According to r²SCAN and r²SCAN+rVV10, MgZn₂Te₃ (Cc) has a max. EO coefficient rij of 3.60 pm/V, a maximum n³r of 63.1 pm/V and a largest electro-optic n³r normalised to the permittivity along the field of 6.82 pm/V.
According to r²SCAN and r²SCAN+rVV10, BaSr₃Bi₂O (I4mm) has a max. EO coefficient rij of 3.05 pm/V, a maximum n³r of 75.5 pm/V and a largest electro-optic n³r normalised to the permittivity along the field of 4.54 pm/V.
According to r²SCAN, Ca₅(BO₃)₃F (Cm) has a max. EO coefficient rij of 1.79 pm/V, a maximum n³r of 8.63 pm/V and a largest electro-optic n³r normalised to the permittivity along the field of 0.97 pm/V.
According to r²SCAN, Bi₂MgHfO₆ (R3) has a max. EO coefficient rij of 18.6 pm/V, a maximum n³r of 218 pm/V and a largest electro-optic n³r normalised to the permittivity along the field of 6.84 pm/V.
At the r²SCAN level, LiIO3 (Pna21) shows a max. EO coefficient rij of 6.62 pm/V, a maximum n³r of 35.9 pm/V and a largest electro-optic n³r normalised to the permittivity along the field of 6.69 pm/V.
At the r²SCAN and r²SCAN+rVV10 level, P₂TeS₆ (R3) shows a max. EO coefficient rij of 5.70 pm/V, a maximum n³r of 129 pm/V and a largest electro-optic n³r normalised to the permittivity along the field of 7.22 pm/V.
According to r²SCAN and r²SCAN+rVV10, 3R-molybdenum sulfide selenide has a max. EO coefficient rij of 7.01 pm/V, a maximum n³r of 116 pm/V and a largest electro-optic n³r normalised to the permittivity along the field of 17.7 pm/V.
According to r²SCAN and r²SCAN+rVV10, chalcopyrite MgSnAs2 (I-42d) has a max. EO coefficient rij of 4.33 pm/V, a maximum n³r of 130 pm/V and a largest electro-optic n³r normalised to the permittivity along the field of 10.8 pm/V.
At the r²SCAN and r²SCAN+rVV10 level, AgInGeS₄ (I4̄) shows a max. EO coefficient rij of 5.53 pm/V, a maximum n³r of 76.4 pm/V and a largest electro-optic n³r normalised to the permittivity along the field of 8.65 pm/V.
According to r²SCAN, Ag₂CdSiTeS₃ (Cm) has a max. EO coefficient rij of 5.08 pm/V, a maximum n³r of 94.0 pm/V and a largest electro-optic n³r normalised to the permittivity along the field of 9.47 pm/V.
According to r²SCAN, LiGaS2 (Pna21) has a max. EO coefficient rij of 1.38 pm/V, a maximum n³r of 13.7 pm/V and a largest electro-optic n³r normalised to the permittivity along the field of 1.82 pm/V.
At the r²SCAN level, BeZnGe₂As₄ (I4̄) shows a max. EO coefficient rij of 2.57 pm/V, a maximum n³r of 109 pm/V and a largest electro-optic n³r normalised to the permittivity along the field of 8.08 pm/V.